{"formula": "monoclinic Br5Cd3I", "sg": "Cm", "xc": "HSE06+D3", "ΔHf [eV/atom]": -0.93}
{"formula": "hexagonal CLu2Sn", "sg": "P63/mmc", "case": "wavelength: 633, thickness: 10", "xc": "PBEsol, from the optical spectrum", "ħω_p (Drude) [eV]": 4.56}
{"formula": "monoclinic AgCr2Li3O8", "sg": "C2/m", "xc": "DFT (r2SCAN)", "net spin moment [Bohr magnetons per atom]": 0.00}
{"formula": "orthorhombic K2MgP2Zn", "sg": "Ibam", "xc": "r2SCAN+rVV10", "V/N [Å^3/atom]": 23.2}